We ran r²SCAN+rVV10//rev-vdW-DF2 on SiH2I2 adsorbed on (112)-oriented, Si-terminated tetragonal WSi2 after prior adsorption of 12.9 O atoms/nm² (slab cell with a surface area of 1.24 nm²) (remark: the same calculation in rev-vdW-DF2 missed its lab check on clean surfaces; the surface itself rearranges; it may split as it lands; may include a further rebuilding of the surface; it binds differently on the clean surface) and found that its weakening of adsorption relative to the clean surface (positive if weaker) is -0.20 eV.

When the reaction TaCl5 → TaCl4* + Cl* (dissociative adsorption) on pristine Rh(111) surface (in-plane supercell area 0.99 nm²) is calculated with transition-state theory on r²SCAN+rVV10 (remark: this method missed its lab check on barriers; r2SCAN+rVV10's magnetism here may be an artefact), the log10 of the surface reaction rate constant in s⁻¹, starting from the adsorbed state, at 100 °C is 11.2, the log10 of the surface reaction rate constant in s⁻¹, starting from the adsorbed state, at 200 °C is 11.4, the log10 of the surface reaction rate constant in s⁻¹, starting from the adsorbed state, at 300 °C is 11.5 and the log10 of the surface reaction rate constant in s⁻¹, starting from the adsorbed state, at 400 °C is 11.6.

When a surface W atom (bonded to H and 10 W; level with the adsorbate-free surface's top heavy atom) beside intact adsorbed ZrCp(NMe2)3 on bare W(110) (coverage 0.88 per nm²) is calculated with PBEsol ΔSCF on r²SCAN+rVV10 geometries (remark: its lab check passed, but had no case like this; partly dissociated, with a bond stretched by over 18%), the W 4f7/2 binding energy (referenced to the Fermi level, calibrated to one measured line) is 31.16 eV and the W 4f7/2 BE shift from the substrate signal is -0.23 eV.

We ran r²SCAN on HSE06 geometries on iron substituting for gallium next to lithium substituting for gallium in monoclinic gallium sesquioxide (charge 0, spin 5/2, on the Ga site with 4 O at a mean 1.84 Å and the Ga site with 6 O at a mean 2.00 Å, about C1 symmetry, nucleus: O with 1 Li at 2.00 Å and 2 Ga at 2.01 to 2.02 Å, 4.3 Å from the atom with the most spin) (remark: in a test radical the isotropic part was over 25% off the all-electron value) and found that its isotropic ¹⁷O hyperfine constant A_iso is -19.9 MHz and its ¹⁷O anisotropic HFCC A_aniso (A∥ = A_iso + 2A_aniso) is -25.1 MHz.

We ran r2SCAN on S on O's site next to Sc on Hf's site in monoclinic HfO2 (space group P21/c) (charge +1, on the O site with 3 Hf at 2.04 to 2.14 Å) and found that its net Bader charge of one oxygen atom located 3.2 Å from the centre of the defect is -1.34 e, its net Bader charge of one hafnium atom located 3.2 Å from the centre of the defect is 2.62 e, its average partial charge from Bader analysis of 3 oxygen atoms 3.3 Å away from the defect center is -1.32 e, its Bader charge of one O atom 3.4 Å from the defect center (lower value of the 2 types at that distance) is -1.34 e, its Bader charge on a single O atom at 3.4 Å from the defect centre, the higher of 2 distinct values there is -1.28 e and its net Bader charge of one oxygen atom located 3.8 Å from the centre of the defect is -1.29 e.

We ran r²SCAN on HSE06 geometries on magnesium substituting for silicon next to a native carbon interstitial in 4H-carborundum (space group P63mc) (4H polytype, charge -1, spin 1/2, on the quasi-cubic site of Si, about Cs symmetry, nucleus: Mg with 5 C at 2.05 to 2.22 Å, part of the defect, 2.22 Å from the atom with the most spin) (remark: the isotropic part lacks core polarization) and found that its isotropic part of the ²⁵Mg hyperfine tensor is 0.76 MHz and its axial component b of the ²⁵Mg hyperfine tensor (A_∥ = A_iso + 2b) is 0.08 MHz.

When bulk solid Se2Cl2 (molecular solid crystallizing in P21/c, primitive cell containing 4 formula units) is calculated with PBE0-D4//rev-vdW-DF2 (remark: the same calculation in rev-vdW-DF2 missed its lab check on differences between like compounds; the crystal's bond lengths may be wrong, to judge by measurements), the magnitude of the static lattice energy (vibrations neglected) is 70.0 kJ mol⁻¹, the molar sublimation enthalpy Δ_subH_m(298 K) is 65.2 kJ mol⁻¹ and the D4 contribution to ΔE_sub (static) is 73.4 kJ mol⁻¹.

We ran HSE06 on the sulfur–vacancy pair in germanium (at the measured lattice, charge -1, spin 1/2, about Cs symmetry, nucleus: S with 3 Ge at 2.41 Å, part of the defect, 3.84 Å from the atom with the most spin) (remark: probably depends on the cell's size; sensitive to the k-mesh; the isotropic part lacks core polarization) and found that its smallest-magnitude principal component of A(³³S) is 0.25 MHz, its intermediate-magnitude principal value of the ³³S hyperfine tensor is -0.68 MHz and its largest-magnitude principal value of the ³³S hyperfine tensor is -0.80 MHz.